DFT results

We ran r²SCAN+rVV10 on the band of the O-H stretch of OH bonded to Ru and Si (one mode per cell) at the reacting site after the step O-H* + RuCp2 → O-Ru(C5H5)* + CpH on α-cristobalite SiO2(101) with 4.9 single silanols per nm² (1.6 nm² cell) (remark: the product may have lower forms) and found that its mean length of the stretching bonds is 0.963 Å and its Cartesian force constant between the bond's two atoms (along the bond) is 48.7 eV/Å².
When the band of the antisymmetric Ge-H stretch of GeH3 bonded to Si (one mode per cell) at the reacting site before the step GeH3* → GeH* + H2(g) (at two bonded surface atoms (Si-GeH3 and Si-H)) on otherwise H-covered Si(110) (1.3 nm² cell) is calculated with r²SCAN+rVV10, the mean length of the stretching bonds is 1.533 Å and the Cartesian force constant between the bond's two atoms (along the bond) is 15.4 eV/Å².